HSE predicts that a vacant O site with 2 N occupying 2 adjacent O sites, near the amorphous HfO2/amorphous In2O3 interface (distance from interface 1 into the amorphous HfO2: 5.4 Å) (remark: one site in one model; one charge is only metastable; involves a charge at which two N have bonded as N2 or its anion; the defect moves or rebonds away from this site; includes a wider rearrangement of the stack; an unsure charge correction; this method missed its lab check) has an ε(+6/+5) − E_VBM, a-In2O3 of 2.43 eV and an ε(+6/+4) − E_VBM, a-In2O3 of 2.20 eV.